LAK with a full core hole on r2SCAN geometries run on underdense amorphous InGaZnO4 of density 5.24 g/cm³, O atom (neighbours Ga at 1.84 Å (which has 4 O), Zn at 1.88 Å (3 O), In at 2.15 Å (5 O); 2.98 Å from the defect) at an O vacancy (charge +2; the missing O was bonded to 1 In, 1 Ga and 1 Zn; nearest metals In at 2.2 Å, Zn at 2.2 Å, Ga at 2.8 Å, Zn at 3.1 Å and In at 3.5 Å), 1 eV broadening, energy scale calibrated to ZnO's measured peak (remark: such values missed their lab check; a learned potential made the glass; includes a lasting rearrangement of the glass) finished: photon energy of the 5th of 5 absorption maxima at the oxygen K edge = 543.9 eV
LAK with a full core hole on r2SCAN geometries run on amorphous phase of In-Ga-Zn-O with 2:1:1 cation stoichiometry, O atom (neighbours Ga at 1.86 Å (which has 5 O), Zn at 1.87 Å (4 O), In at 2.05 Å (5 O); 2.51 Å from the defect) at an O vacancy (charge +2; the missing O was bonded to 2 In and 2 Zn; nearest metals Zn at 2.2 Å, Zn at 2.4 Å, In at 2.5 Å, In at 2.7 Å and Ga at 2.9 Å), 1 eV broadening, energy scale calibrated to ZnO's measured peak (remark: such values missed their lab check; a learned potential made the glass; includes a lasting rearrangement of the glass) finished: photon energy of the 5th of 5 absorption maxima at the oxygen K edge = 545.6 eV